Computed values

As measured, bulk AgCl (Fm-3m) has a smallest direct gap of 5.15 eV. Calculations on the (001) surface of rock-salt AgCl (Fm-3m, no. 225) (t_film = 8.4 Å) with HSE06@PBE yield a calculated smallest direct gap of 4.059 eV.